DFT results

NiZnSi (nickel zinc silicide) (P4/nmm, no. 129); r²SCAN with the coupling to phonons; γ (r2SCAN) 3.88 mJ/(mol K²)